Computed values

compound; space group; system; functional; remark; result
PdSeO4; C2/c; +3.6% shear strain between [100] and [010]; GGA-PBEsol; -; "orientationally averaged effective hole mass (harmonic average) 2.422 m0; energy relative to the unstrained structure 1.332 meV atom⁻¹; shearing stress (τ) 0.733 GPa"
PbSe2Te2Zn3; Pm; -; GGA-PBE; doubtful; orientationally averaged effective hole mass (harmonic average) 0.512 m0
NbO6Pb2Sb; Pmm2; -; rVV10; doubtful; orientationally averaged effective hole mass (harmonic average) 1.623 m0
AlB3N4; P-4m2; -3% biaxial strain in the (110) plane; r2SCAN meta-GGA; -; "orientationally averaged effective hole mass (harmonic average) 0.779 m0; energy relative to the unstrained structure 28.89 meV atom⁻¹; mean biaxial stress (tension positive) -22.84 GPa"
Al2LaO6Y; R32; +3.6% uniaxial deformation along [11-20]; vdW-DF-cx; doubtful: the cells may differ in a second way, such as a distortion that only some of them made, so their differences needn't come from the stated change; orientationally averaged effective hole mass (harmonic average) 1.083 m0
Ge2HfO8Si; C2/m; -; vdW-DF2; -; orientationally averaged effective hole mass (harmonic average) 1.656 m0
AlLi3SrTe4; P-43m; -; DFT-LDA; -; orientationally averaged effective hole mass (harmonic average) 0.722 m0
SiO2 (silica); P6222; (0001) in-plane biaxial strain of -1.5%; GGA-PBEsol; doubtful; orientationally averaged effective hole mass (harmonic average) 2.234 m0